DFT results

We ran PBE+D3(BJ) on ReMoSSe3 (space group P3m1) and found that its N(E) within ~0.2 eV of EF is 0.578 states/eV per atom and its max. atomic spin moment ms is 0.015 μB.
When MnCu3 (space group Cmmm) (+1.5% uniaxial strain along [010]) is calculated with PBE (remark: not the ground state), the N(E) within ~0.2 eV of EF is 0.450 states/eV per atom, the average electron speed at the Fermi level is 4.582 10⁵ m/s, the DOS spin polarization near EF is -34.32 % and the max. atomic spin moment ms is 3.385 μB.
We ran LDA on HfN₂Zr (space group No. 123) and found that its N(E) within ~0.2 eV of EF is 0.293 states/eV per atom and its average electron speed at the Fermi level is 10.62 10⁵ m/s.
We ran PBE on AsCrNi (space group No. 189) (-1.2% isotropic strain within the (0001) plane) (remark: doubtful) and found that its N(E) within ~0.2 eV of EF is 0.487 states/eV per atom and its E_strain is 2.550 meV atom⁻¹.
We ran TPSS on Cu₂IN (space group No. 5) and found that its N(E) within ~0.2 eV of EF is 0.677 states/eV per atom and its average electron speed at the Fermi level is 3.356 10⁵ m/s.
When a sheet of MoS₂Te₂W (biaxial in-plane strain ε = +4.8%) is calculated with PBE+SOC, the N(E) within ~0.2 eV of EF is 0.326 states/eV per atom.
When MoNbW₂ (space group No. 35) (-3% biaxial strain parallel to (010), zero out-of-plane strain) is calculated with PBEsol, the N(E) within ~0.2 eV of EF is 0.408 states/eV per atom, the average electron speed at the Fermi level is 7.931 10⁵ m/s, the E_strain is 63.38 meV atom⁻¹ and the half-trace of the in-plane stress tensor (compression negative) is -22.21 GPa.
We ran PBEsol on Cu₃Ni (space group No. 166) (-1% isotropic strain within the (0001) plane) and found that its N(E) within ~0.2 eV of EF is 0.500 states/eV per atom, its average electron speed at the Fermi level is 5.556 10⁵ m/s, its E_strain is 2.651 meV atom⁻¹ and its half-trace of the in-plane stress tensor (compression negative) is -3.799 GPa.